formula; symmetry; system; theory; result
Fe2WCSn; P4/mmm, #123; +1% equibiaxial strain in (001); DFT (LDA); magnetic moment 0.62 μB per atom
VMn2Ge; P4/mmm, #123; (100) in-plane biaxial strain of +2.4%, no out-of-plane cell relaxation; AM05; "density of states within about 0.2 eV of the Fermi level 0.790 states/eV per atom; mean Fermi velocity 2.173 10⁵ m/s; spin polarisation near the Fermi level -76.80 %; largest spin moment on one atom 0.694 μB"